At the transition-state theory on HSE06-D3(BJ)//r2SCAN+rVV10 (no better than guessing on published processes) level, the initial uptake of HfCl4 after the inhibitor butanal (100 Pa; a full layer wherever it stays) on a-Si₃N₄ with 4.3×10¹⁴ cm⁻² NH₂ and 4.3×10¹⁴ cm⁻² NH versus a-SiO₂ with 4.1×10¹⁴ cm⁻² OH (gas-phase precursor at a pressure of 10 Pa) (remark: r2SCAN+rVV10 missed its lab check on sticking probabilities; first steps on ideal surfaces, not a film's selectivity; one patch of a glass that a learned potential made; the slab has a lower form; this approach missed its lab check on selectivity) shows a log10 of the Si₃N₄/SiO₂ uptake rate ratio at 150 °C of 0.0, a log10 of the Si₃N₄/SiO₂ uptake rate ratio at 250 °C of 0.0 and a log10 of the Si₃N₄/SiO₂ uptake rate ratio at 350 °C of 0.0.